DFT results

Formula & Case & Functional & Remark & Dissociation energy at 0 K [eV] \\
\hline
gas-phase dissociation GaCl3(OMe2) → GaCl3 + Me2O & - & r2SCAN-D4//ωB97X-D3(BJ) & not checked against measurements & 1.05 \\
the gas-phase dissociation HfF(OH)3 → HfF(OH)2 + OH & - & CCSD(T)//ωB97X-D3(BJ) & not checked against measurements & 5.72 \\
gas-phase dissociation AsH(iPr) → As(iPr) + H & - & CCSD(T)//ωB97X-D3(BJ) & not checked against measurements & 2.90 \\
W(CO)$_{4}$ + CO dissociation channel of the isolated W(CO)$_{5}$ molecule & - & PBE0-D3(BJ)//ωB97X-D3(BJ) & not checked against measurements & 2.02 \\
the gas-phase dissociation CHI2 → CHI + I & - & ωB97M-V//ωB97X-D3(BJ) & not checked against measurements; a ground state's spin is unsure & 2.41 \\
the gas-phase dissociation NiH(dmap) → NiH + dmap & dmap: 1-dimethylamino-2-propoxo & ωB97M-V//ωB97X-D3(BJ) & not checked against measurements & 3.61 \\
gas-phase dissociation HfCl3(Me-amd) → HfCl3 + Me-amd & Me-amd: N,N'-dimethylacetamidinato & B2GP-PLYP-D3(BJ)//ωB97X-D3(BJ) & not checked against measurements & 5.44 \\
gas-phase dissociation AlMe2(OH) → AlMe(OH) + CH3 & - & PBE0-D3(BJ)//ωB97X-D3(BJ) & not checked against measurements & 3.37 \\
gas-phase dissociation Sn(NEtMe)4 → Sn(NEtMe)3 + NEtMe & - & PBE0-D3(BJ)//ωB97X-D3(BJ) & not checked against measurements & 2.20 \\
the gas-phase dissociation SiF(NMe2)2 → SiF(NMe2) + NMe2 & - & r2SCAN-D4//ωB97X-D3(BJ) & not checked against measurements & 1.93 \\
CF$_{2}$ + C$_{2}$F dissociation channel of the isolated C$_{3}$F$_{3}$ molecule & parent molecule: trifluoropropargyl radical & r2SCAN-D4//ωB97X-D3(BJ) & not checked against measurements & 4.43 \\
gas-phase dissociation P(tBu) → P + tBu & - & ωB97M-V//ωB97X-D3(BJ) & not checked against measurements & 2.43 \\
the gas-phase dissociation W(CO)4(PH3) → W(CO)3(PH3) + CO & - & PBE0-D3(BJ)//ωB97X-D3(BJ) & not checked against measurements & 2.08 \\
gas-phase dissociation CdMe2 → CdMe + CH3 & - & ωB97M-V//ωB97X-D3(BJ) & not checked against measurements & 2.75 \\
gas-phase dissociation MePO3H2 → PO(OH)2 + CH3 & parent molecule: methylphosphonic acid & B2GP-PLYP-D3(BJ)//ωB97X-D3(BJ) & not checked against measurements & 3.88 \\
the gas-phase dissociation IrMeF → IrMe + F & - & PBE0-D3(BJ)//ωB97X-D3(BJ) & not checked against measurements; a ground state's spin is unsure & 4.03 \\